DFT results

Task: estimate the ωB97M-V//ωB97X-D3(BJ) result for the gas-phase dissociative electron attachment e⁻ + GeMe3(OSiH3) → GeMe3 + SiH3O⁻ (remark: not checked against measurements).
Answer: 0 K thermochemical threshold energy 1.63 eV

Task: estimate the rev-vdW-DF2 result for the reaction Ru(cymene)(chd)* → Ru(cyclo[CH2CHCHCHCHCH])(cymene)* + H* on Ru(0001) precovered with 10.1 H per nm² (1.59 nm² cell, chd: 1,3-cyclohexadiene, cymene: p-cymene) (remark: this method missed its lab check on clean surfaces' barriers; the search may have missed a lower arrangement of the layer; any barrier to entering the layer is left out).
Answer: transition-state energy referenced to the vapor-phase reactant -0.76 eV

Q: What does transition-state theory with Eckart tunneling on ωB97M-V//ωB97X-D3(BJ) give for the gas-phase reaction Ru(cyclo[CHCHCHCHN])(EtCp) + Si(OH)4 → Ru(OSi(OH)3)(EtCp) + cyclo[CHCHCHCHNH] (second reactant: a molecular model of a silanol, in a model with no Si-H; surface modeled: silica) (remark: not checked against measurements)?
A: The log10 of the bimolecular rate constant in cm³/(molecule·s) at 100 °C (high-pressure limit) is -28.3, the log10 of the bimolecular rate constant in cm³/(molecule·s) at 200 °C (high-pressure limit) is -25.6, the log10 of the bimolecular rate constant in cm³/(molecule·s) at 300 °C (high-pressure limit) is -23.9 and the log10 of the bimolecular rate constant in cm³/(molecule·s) at 400 °C (high-pressure limit) is -22.7.

Q: What does RPBE on rescaled r²SCAN geometries give for a free-standing 0.42 nm diameter [110] nanowire of NbP [I41md] (4 atoms per repeat, as Nb2P2) (remark: the relaxation wasn't fully converged)?
A: The density of states at the Fermi level is 0.546 states/(eV atom).

Q: What does transition-state theory with Eckart tunneling on PBE0-D3(BJ)//ωB97X-D3(BJ) give for the gas-phase reaction Si(CH3)3(OCH3) + Si(OH)(OSiH3)3 → Si(OH)(CH3)3 + Si(OCH3)(OSiH3)3 (second reactant: a molecular model of a lone silanol; surface modeled: silica) (remark: not checked against measurements; part of the path wasn't followed, so the barrier may be higher)?
A: The log10 of the bimolecular rate constant in cm³/(molecule·s) at 100 °C (high-pressure limit) is -29.1, the log10 of the bimolecular rate constant in cm³/(molecule·s) at 200 °C (high-pressure limit) is -26.9, the log10 of the bimolecular rate constant in cm³/(molecule·s) at 300 °C (high-pressure limit) is -25.3 and the log10 of the bimolecular rate constant in cm³/(molecule·s) at 400 °C (high-pressure limit) is -24.2.

Q: What does r²SCAN on r²SCAN+rVV10 geometries give for a Ga atom (in C2H6Ga; bonded to 2 C, and to As of the surface) of reacted GaMe3 (split into C2H6Ga (on As) and CH3 (on Ga)) on clean GaAs(110) surface (surface coverage 0.74 nm⁻²) (remark: other products may be lower)?
A: The Bader effective charge of gallium in the ground state is 1.09 e, the QTAIM charge of Ga in the presence of the core hole, including the hole's charge is 1.16 e and the extra electrons in the adsorbate's Bader volumes with the core hole relative to the ground state (overestimate of charge transfer) is 0.56.

Q: What does r²SCAN+rVV10 give for the ligand transfer F* + SiCl4 → Cl* + SiFCl3, which hands Cl to a top Zn atom (originally bonded to 4 F and 1 O; already with 1 Cl in place of as many F) on F-terminated wurtzite ZnO(10-10) with 11.9 F/nm² (surface unit cell of 1.34 nm²) (remark: this method missed its lab check on barriers; the surface is metastable, as it has a lower form)?
A: The activation barrier relative to the adsorbed state is 0.57 eV, the energy of the transition state relative to the isolated reactants is 0.03 eV, the backward barrier from the adsorbed product state is 1.54 eV and the maximum energy climb along the path through desorption, from any state to a later one is 0.57 eV.

Task: estimate the ωB97M-V/C-PCM//B3LYP-D4 result for the aqueous reaction of water with the SiO2 model cluster Si(OH)F2-OSiH3 that breaks the Si–O bond (pure water, 3 explicit water molecules added, via the associative pathway) (remark: this method missed its lab check).
Answer: G_rel of the 4th TS (Si–O bond-breaking step, 25 °C, separated reactants as reference) 45.1 kJ/mol and G(product complex) − G(separated reactants) at 25 °C 20.5 kJ/mol

Q: What does ωB97M-V/SMD//B3LYP-D4 give for the first transition state in the aqueous cleavage of the Si-N bond of SiH(NH2)2-NHSiH3 (a cluster model of hydrogen-rich nitride or polysilazane) by H3PO4 (3 further explicit waters, etchant at 1 mol/L, associative path; at this point: Si-O forms)?
A: The Si–N(leaving group) Wiberg bond index is 0.85, the net atomic charge of the silicon centre from intrinsic atomic orbitals is 1.49 e, the partial charge on the leaving nitrogen from intrinsic atomic orbital analysis is -1.17 e and the bond order (Wiberg) of the nascent Si–O bond is 0.16.

Q: What does B2GP-PLYP-D3(BJ)//ωB97X-D3(BJ) give for the gas-phase ion-pair formation e⁻ + SiMe2(NH2)2 → SiMe2(NH2)⁺ + NH2⁻ + e⁻ (remark: not checked against measurements)?
A: The 0 K thermochemical threshold energy is 9.61 eV.

Q: What does r²SCAN+rVV10 give for the reaction WF6 → WF5* + F* (with one of the surface's OH pulled off it and onto the W in the product's settled form, so that the unit has no bond to the surface) on Cu2O(100) surface bearing 5.6 bridging OH groups per nm², representing the native oxide of copper (1.43 nm² surface unit cell) (remark: this method missed its lab check on barriers; a lower path may exist)?
A: The activation energy from the adsorbed state is 0.72 eV and the apparent barrier (transition state vs. separated reactants) is -0.12 eV.

Task: estimate the r²SCAN result for N on O's site next to a vacancy of O in cubic Y2O3 [Ia-3] (charge -1, atom: O with 4 Y at 2.25 to 2.29 Å, 3.2 Å from the defect) (remark: leaves out electrons in basins with no nucleus).
Answer: ground-state partial charge on oxygen from Bader analysis -1.46 e and Δq_Bader(O) relative to the pristine bulk 0.01 e

Task: estimate the LAK on r²SCAN geometries result for a Zn atom (neighbours O at 1.94, 1.98, 2.17 and 2.26 Å; nearest metal Ga at 2.72 Å; 2.15 Å from the defect) at an O vacancy (charge +1; the missing O was bonded to 1 In, 1 Ga and 2 Zn; nearest metals Zn at 2.2 Å, Ga at 2.3 Å, In at 2.5 Å, Zn at 2.7 Å and Zn at 2.9 Å) in amorphous 1:1:2 indium-gallium-zinc oxide (remark: a learned potential made the glass; this form is never the stable one in HSE06).
Answer: atomic s spin population ρs in the PAW sphere 0.024 electrons, p spin population ρp inside the atom's PAW sphere 0.027 electrons and atomic d spin population ρd within the PAW radius 0.023 electrons

Task: estimate the r²SCAN result for monoclinic ZrO2, space group P21/c (film constrained in plane to the (111) net of the polar phase, biaxially strained by 0%, in its own energetically favored orientation) (remark: not checked against measurements; the monoclinic phase is strongly distorted).
Answer: relative energy with respect to the ferroelectric Pca2_1 film 27.6 meV per formula unit

Q: What does transition-state theory on optB88-vdW//r²SCAN+rVV10 (no better than guessing on published processes) give for the initial uptake of bis(cyclopentadienyl)dihydridomolybdenum with no inhibitor on bare TiN(100) vs. a-Al2O3, σ(OH) = 7.2 nm⁻² (p_precursor = 10 Pa) (remark: r2SCAN+rVV10 missed its lab check on sticking probabilities; first steps on ideal surfaces, not a film's selectivity; one patch of a glass that a learned potential made; the limits are for a further step that takes 1 s or no time; the slab has a lower form; this approach missed its lab check on selectivity; uptake on TiN(100) may be too high)?
A: The log₁₀ of uptake rate on TiN(100) over Al2O3 (lower limit, 150 °C) is 0.0 and the upper limit of the base-10 logarithm of the uptake rate on TiN(100) relative to Al2O3 at 150 °C is 8.4.

Task: estimate the GGA-PBEsol result for Nb,N-codoped polar orthorhombic Hf0.5Zr0.5O2 (Pca2₁) with Nb on 6.25% of cation sites and N on 3.12% of anion sites (fully relaxed, one Hf15Zr15Nb2O62N2 SQS, uniform switching through the tetragonal P4_2/nmc structure) (remark: the same calculation in r2SCAN+rVV10 missed its lab check; real films switch at far lower fields).
Answer: homogeneous-switching coercive field from the path's steepest slope, forward 11.5 MV/cm and Ec,int from the path's maximum slope, backward direction 13.6 MV/cm

Task: estimate the PBE0-D3(BJ)//ωB97X-D3(BJ) result for the exchange reaction SiH3N(CH3)2(g) + AlCl3(g) → SiH2ClN(CH3)2(g) + AlHCl2(g) (remark: not checked against measurements; the saddle lies below the separated products).
Answer: H(TS) − H(separated reactants) at 298 K on the singlet (S = 0) surface 7.5 kJ/mol

Q: What does r²SCAN+rVV10 give for Sn at the Cd position in wurtzite CdSe [P6_3mc, #186] (remark: this charge state isn't settled)?
A: The nearest-neighbor Sn-Se distance (charge state +2) is 2.56 Å, the Sn off-site displacement, q = +2 is 0.01 Å, the nearest-neighbor Sn-Se distance (charge state +1) is 2.72 Å and the Sn off-site displacement, q = +1 is 0.02 Å.

Q: What does DD-r²SCAN give for a P–vacancy defect pair (P_N–V_Ga) in wurtzite GaN (lowest formation energy configuration for each q) (remark: not checked against measurements)?
A: The algebraically smallest eigenvalue of Pij, the elastic dipole tensor, in the -3 charge state with EF at the valence-band edge (positive if the crystal expands) is 11.1 eV, the middle eigenvalue of the elastic dipole tensor, charge state -3, EF at the valence band maximum (positive for lattice expansion) is 14.2 eV and the largest eigenvalue of the defect force-dipole tensor at charge -3, with the Fermi level at the valence band edge (positive when the defect expands the lattice) is 23.1 eV.

Task: estimate the HSE06 + Boltzmann transport with a constant mean free path result for SrAlSi (strontium aluminum silicide) [P-6m2, #187] (r2SCAN-optimized geometry) (remark: not checked against measurements).
Answer: orbital MR (B ⊥ I, Bλ = 100 T nm, three-axis average) 0.48 %, orbital MR (B ⊥ I, Bλ = 1000 T nm, three-axis average) 24 %, orbital magnetoresistance with field parallel to current (average of three axes, B times mean free path = 100 T nm) 0.23 % and orbital magnetoresistance with field parallel to current (average of three axes, B times mean free path = 1000 T nm) 12 %

Task: estimate the RPBE//rev-vdW-DF2 result for CH2OH(ads) → CHOH(ads) + H(ads) on CoSi2(110) with mixed Co/Si termination.
Answer: ETS − EIS, with the adsorbed reactant as initial state 0.65 eV

Task: estimate the RPBE on r²SCAN+rVV10 geometries result for a lone Au atom on a free-standing graphene membrane with a divacancy, 4 of its perimeter carbon atoms being replaced by N (remark: the same calculation in r2SCAN+rVV10 missed its lab check).
Answer: binding energy at the most stable site, relative to the free atom (positive = bound) 1.90 eV and energy of the lowest-energy site referenced to the adatom on the pristine sheet -2.11 eV

Task: estimate the PBE0-D3(BJ) result for the gas-phase reaction Ga(hfac)3 + H2O → Ga(OH)(hfac)2 + Hhfac (hfac: hexafluoroacetylacetonato) (remark: not checked against measurements; the saddle lies below the separated products; the barrier from the reactants' complex may be much higher).
Answer: enthalpy of activation, ΔH‡, at T = 298 K for a single step, with separated reactants as the zero of enthalpy 69.4 kJ/mol and entropy of activation at 298 K and 1 bar (elementary step, from separated reactants) -152 J/(mol K)

Task: estimate the PBE0-D3(BJ)//ωB97X-D3(BJ) result for the gas-phase dissociative ionization e⁻ + Co(O2CH)2 → Co(O2CH) + O2CH⁺ (rearranged) + 2 e⁻ (remark: not checked against measurements).
Answer: 0 K thermochemical threshold energy 12.38 eV